Simulation summary

Q: What does WC give for Al<sub>12</sub>Pt<sub>3</sub>Co in #123 (-2.25% biaxial strain in the (001) plane)?
A: The DOS near E<sub>F</sub> (about ±0.4 eV) is 0.405 states/eV per atom.

Task: estimate the GW (G₀W₀@HSE06) result for monoclinic yttrium oxide (+3% biaxial strain in the (010) plane).
Answer: calculated band-gap energy 6.06 eV
In experiments on unstrained Y2O3 (Ia-3), the band gap is 5.6 eV (approximate).

Q: What does r²SCAN give for Co<sub>2</sub>Ru<sub>2</sub>NbTi in #44 (+2.25% biaxial strain in the (010) plane, other dimensions held)?
A: The DOS near E<sub>F</sub> (about ±0.2 eV) is 1.233 states/eV per atom, the strain-induced change in total energy is 22.48 meV per atom and the direction-averaged in-plane stress σ<sub>ip</sub> (positive for tension) is 11.02 GPa.

Q: What does PBEsol+D3(BJ) give for CdCu<sub>2</sub>SiS<sub>4</sub> in #31 (at 2.5 GPa)?
A: The calculated minimum direct energy gap is 1.071 eV.
As measured, CdCu2SiS4 (orthorhombic, Pmn21) at ambient pressure has a band gap of 2.45 eV.

Task: estimate the HSE result for CrRb<sub>3</sub>Te<sub>4</sub> in #217 (-1.5% biaxial strain in the (001) plane).
Answer: total magnetic moment per atom 0.12 μB/atom

Task: estimate the GAM result for Ti3Nb4N7 in R-3m (at 1.5 GPa).
Answer: DOS near E<sub>F</sub> (about ±0.4 eV) 0.471 states/eV per atom

Q: What does HSE12s give for PdCaGe in #14?
A: The DOS near E<sub>F</sub> (about ±0.4 eV) is 0.325 states/eV per atom.

Q: What does r2SCAN+rVV10 give for Pb<sub>2</sub>Sb<sub>2</sub>S<sub>3</sub>Po<sub>2</sub> in #164?
A: The calculated minimum direct energy gap is 0.167 eV.

Q: What does GGA-PBEsol give for Sn<sub>2</sub>Hg<sub>3</sub>CdSi<sub>2</sub>P<sub>8</sub> in #5?
A: The formation enthalpy is -0.04 eV atom⁻¹.

Task: estimate the GGA-PBEsol result for RhGeS in #14 (on the lattice of RhSnS) (remark: doubtful: the gap is so narrow that the bands may be crossed or inverted).
Answer: calculated band-gap energy 0.14 eV

Task: estimate the GGA-PBEsol result for VTiCN in R3m.
Answer: formation enthalpy -1.18 eV atom⁻¹

Task: estimate the HSE result for Ag<sub>6</sub>NiCo in #65.
Answer: calculated band-gap energy 0.00 eV